First-principles data

| formula | symmetry | functional | result |
|---|---|---|---|
| TiSi2O6 | Pbca | r²SCAN | density of states effective mass for electrons 13 mₑ; conduction-band effective DOS at 300 K 1.2e+21 cm⁻³; energy separation between the two lowest conduction bands 0.00 eV; effective mass of a hole (m*_h) 3.3 mₑ; m_dh* 5.2 mₑ; N_v at 300 K 3e+20 cm⁻³ |
| C30H28Cl2N4O2Pt | P-1 | r²SCAN+rVV10 | density of states effective mass for electrons 11 mₑ; conduction-band effective DOS at 300 K 8.7e+20 cm⁻³; energy separation between the two lowest conduction bands 0.09 eV; m_dh* 16 mₑ; N_v at 300 K 1.7e+21 cm⁻³; E(VB) − E(VB−1) 0.11 eV |
| K2ReN3 | Cmcm | r²SCAN | density of states effective mass for electrons 1.5 mₑ; conduction-band effective DOS at 300 K 4.8e+19 cm⁻³; energy separation between the two lowest conduction bands 2.07 eV; effective mass of a hole (m*_h) 9.5 mₑ; m_dh* 13 mₑ; N_v at 300 K 1.2e+21 cm⁻³ |
| K2BaCeS4 | Imma | r²SCAN+rVV10 | density of states effective mass for electrons 26 mₑ; conduction-band effective DOS at 300 K 3.3e+21 cm⁻³; energy separation between the two lowest conduction bands 0.00 eV; effective mass of a hole (m*_h) 1.3 mₑ; m_dh* 1.1 mₑ; N_v at 300 K 3.1e+19 cm⁻³ |